compound  system  functional  remark  result
amorphous HfO2 with 6.7×10¹⁴ OH/cm²  reaction O-H* + Hf(NMe2)4 → O-Hf(NMe2)3* + HNMe2 (Hf(NMe2)4 = tetrakis(dimethylamido)hafnium) at a full inhibitor layer of (dimethylamino)dimethyl(3,3,3-trifluoropropyl)silane (bound by SiMe2(C2H4CF3)(NMe2) + H* → SiC5H10F3* + C2H7N; 1.7 per nm²), less one molecule per cell,, 1.19 nm² supercell, gas pressure 10 Pa  transition-state theory on ωB97M-V//r²SCAN+rVV10  not checked against measurements; from a constrained structure, not a true saddle; one patch of a glass that a learned potential made; the true top may be higher; with estimated vibrations  log10 of the net rate per site in s⁻¹, ignoring competing reactions (150 °C) 4.1; log10 of the net rate per site in s⁻¹, ignoring competing reactions (250 °C) 3.7; log10 of the net rate per site in s⁻¹, ignoring competing reactions (350 °C) 2.2
bare Cu(111) surface  reaction Ru(tmm)(CO)3 → Ru(CO)3* + tmm* (Ru(tmm)(CO)3 = tricarbonyl(trimethylenemethane)ruthenium) at a full inhibitor layer of p-toluidine (bound by toluidine → C7H8N* + ½ H2; 4.0 per nm²), 1.48 nm² supercell, gas pressure 10 Pa  transition-state theory on r²SCAN+rVV10  not checked against measurements; a surface atom is drawn up, over an unknown barrier; from a constrained structure, not a true saddle; its electronic state is in doubt; the final products' energy is unknown; with estimated vibrations  log10 of the net rate per site in s⁻¹, ignoring competing reactions (150 °C) -43.9; log10 of the net rate per site in s⁻¹, ignoring competing reactions (250 °C) -35.6; log10 of the net rate per site in s⁻¹, ignoring competing reactions (350 °C) -29.9
amorphous SiO2 with a methylated surface, used as a model of SiOCH, having 2.8 Si-CH3 and 1.4 OH per square nanometer  reaction O-H* + Mn(iPr-amd)2 → O-Mn(iPr-amd)* + HiPr-amd (Mn(iPr-amd)2 = bis(N,N'-diisopropylacetamidinato)manganese), 1.45 nm² supercell, gas pressure 10 Pa  transition-state theory on optB88-vdW//r²SCAN+rVV10  r2SCAN+rVV10 missed its lab check on sticking probabilities; an upper limit; no saddle was found; one patch of a glass that a learned potential made; the slab may have a lower form  log10 of the net rate per site in s⁻¹, ignoring competing reactions (150 °C) 4.1; log10 of the net rate per site in s⁻¹, ignoring competing reactions (250 °C) 4.1; log10 of the net rate per site in s⁻¹, ignoring competing reactions (350 °C) 4.1; log10 of the net rate per site in s⁻¹, ignoring competing reactions (450 °C) 4.0